Calculated properties

[r2SCAN+U] Mg14MnCrO16 [Pmmm]: bulk modulus K = 166 GPa
[DFT-r2SCAN] Ca3AgAu6Ge4 [Imm2]: bulk modulus K = 88 GPa
[DFT-r2SCAN] MgTiZn [P4/nmm]: bulk modulus K = 63 GPa
[r2SCAN+U] perovskite MnSnO3 [Pnma]: bulk modulus K = 182 GPa [lab value: bulk modulus 196 GPa (perovskite, powder, isothermal, high-pressure phase, extrapolated to zero pressure, K' assumed 4, diamond anvil cell XRD)]